## Sc$_3$Se$_2$S$_2$ (space group C2/m)
DFT (r2SCAN) results
√⟨v_F²⟩: 5.22 10⁵ m/s
Drude plasma frequency for E ∥ a: 2.55 eV
plasma frequency ω$_p$ along b: 3.75 eV
c-axis plasma frequency: 2.83 eV

## CdI2-type iridium ditelluride
DFT (r2SCAN) results
√⟨v_F²⟩: 6.70 10⁵ m/s
Drude plasma frequency for E ∥ a: 5.62 eV
plasma frequency ω$_p$ along b: 5.62 eV
c-axis plasma frequency: 4.18 eV

## Hf$_4$CdC$_3$ (space group P6$_3$/mmc)
DFT (r2SCAN) results
√⟨v_F²⟩: 6.14 10⁵ m/s
Drude plasma frequency for E ∥ a: 4.14 eV
plasma frequency ω$_p$ along b: 4.14 eV
c-axis plasma frequency: 1.77 eV

## TaMo$_3$ (space group Immm)
DFT (r2SCAN) results
√⟨v_F²⟩: 8.48 10⁵ m/s
Drude plasma frequency for E ∥ a: 7.19 eV
plasma frequency ω$_p$ along b: 7.33 eV
c-axis plasma frequency: 6.55 eV

## MgHfPd (space group P4/nmm)
DFT (r2SCAN) results
√⟨v_F²⟩: 5.95 10⁵ m/s
Drude plasma frequency for E ∥ a: 5.52 eV
plasma frequency ω$_p$ along b: 5.52 eV
c-axis plasma frequency: 4.19 eV

## Ir$_2$TiAl (space group I4/mmm)
DFT (r2SCAN) results
√⟨v_F²⟩: 7.61 10⁵ m/s
Drude plasma frequency for E ∥ a: 1.30 eV
plasma frequency ω$_p$ along b: 1.30 eV
c-axis plasma frequency: 8.22 eV

## yttrium nickel borocarbide (space group I4/mmm)
DFT (r2SCAN) results
√⟨v_F²⟩: 3.94 10⁵ m/s
Drude plasma frequency for E ∥ a: 4.91 eV
plasma frequency ω$_p$ along b: 4.91 eV
c-axis plasma frequency: 4.35 eV